Simulation summary

According to BEEF-vdW, the (110) surface plane of Al2Co3Ti5 (#123) (6.1 Å film) (remark: doubtful) has a work function Φ of 4.3 eV.
At the r2SCAN meta-GGA level, the (110) surface plane of IrMgScZr (#216) (4.7 Å film) shows a work function Φ of 3.8 eV.
At the r²SCAN+rVV10 level, a nanosheet of PbSe2Sn (#160) (3 layers) (remark: doubtful) shows a work function Φ of 5.5 eV.
According to r2SCAN meta-GGA, the (11-20) surface plane of C2GaMn4Zn (#187) (5.7 Å film) (remark: doubtful) has a work function Φ of 4.1 eV.